First-principles data

1. SnHgCu2STe3 (Cm), In on the Hg site, sublattice concentration 1/4: DFT (PBEsol) substitution energy -0.09 eV